Ti substituting for Al at the Σ11 (113)[1-10] symmetric tilt grain boundary in L12 Al3Sc, one solute atom per 1.11 nm² / GGA-PBEsol (remark: not checked against measurements) / impurity segregation energy at the most favourable site with respect to a substitutional lattice site in bulk Al₃Sc (negative = exothermic): -0.22 eV